Computed values

Calculations on Li2ZnBr2I2 (space group P1, no. 1) with HSE yield a maximum first-shell bond length around bromine of 2.545 angstrom.
Calculations on C10H10Br4 (space group P2_1/c, no. 14) (external pressure of 4 GPa) with r²SCAN+D3(BJ) yield a maximum first-shell bond length around bromine of 1.982 angstrom and a relative volume change of -15.60 %.
Calculations on C4H5BrClN3 (space group P-1, no. 2) (+4.5% (001) biaxial strain) with HSE06+D3 yield a maximum first-shell bond length around bromine of 1.869 angstrom and an εzz (z normal to the (001) plane) of -3.968 %.
Calculations on Ti2I5Br (space group Amm2) (+1% biaxial strain in the (001) plane) with HSE06+D3 yield a maximum first-shell bond length around bromine of 2.516 angstrom and an εzz (z normal to the (001) plane) of -0.510 %.
Calculations on PbH3Br (space group Cmc2_1, no. 36) with HSE06+D3 yield a maximum first-shell bond length around bromine of 3.005 angstrom.
Calculations on C8H6BrN3O2 (space group P-1, no. 2) (-2.4% (001) biaxial strain) with r²SCAN+D3(BJ) yield a maximum first-shell bond length around bromine of 1.894 angstrom and an εzz (z normal to the (001) plane) of 1.506 %.
Calculations on O2BrF (space group Cc, no. 9) (external pressure of 2 GPa) with HSE06+D3 yield a maximum first-shell bond length around bromine of 1.597 angstrom and a relative volume change of -12.44 %.